Simulation summary

PBE0-D3(BJ)//ωB97X-D3(BJ) predicts that the ionizing electron–Cr(CO)5(N2) collision in the gas phase that yields the Cr(CO)5 cation, a neutral N2 fragment and 2 free electrons (remark: a ground state's spin is unsure) has a thermochemical threshold energy at 0 K of 8.91 eV.

DD-PBE0 on HSE06 geometries predicts that a defect pair of Sn substituting for In and a P vacancy defect in InP (charge +1, spin 1/2, about Cs symmetry, nucleus: In with 4 P at 2.55 to 2.58 Å, 4.22 Å from the atom with the most spin, mean of 2 alike) (remark: this charge is never the stable one) has a net spin on the atom (in its Voronoi cell) of 0.013 electrons.

LAK on r2SCAN geometries predicts that an In atom (bonded to 6 O at 2.08 to 2.44 Å) in non-crystalline In–Ga–Zn oxide with [In]:[Ga]:[Zn] = 10:1:1 (defect-free, quenched sample 7) (remark: such values missed their lab check, which had only other elements; a learned potential made the glass) has a quadrupole coupling C_Q of ¹¹⁵In of -233 MHz.

LAK with a full core hole on r2SCAN geometries predicts that an O atom (neighbours Ga at 1.84 Å (which has 4 O), In at 2.09 Å (5 O), In at 2.30 Å (6 O)) in amorphous indium-gallium oxide (3:1 In:Ga) (defect-free, quenched sample 8, 1 eV broadening, energy scale calibrated to ZnO's measured peak) (remark: such values missed their lab check; a learned potential made the glass) has an onset of the O K-edge absorption (where the cross-section reaches 0.25 Mb) of 531.48 eV, a centroid of the O K-edge absorption (over 528 to 548 eV) of 538.48 eV, a peak energy of the O K-edge absorption (1st of 3 peaks) of 533.5 eV, a peak energy of the O K-edge absorption (2nd of 3 peaks) of 537.0 eV and a peak energy of the O K-edge absorption (3rd of 3 peaks) of 539.9 eV.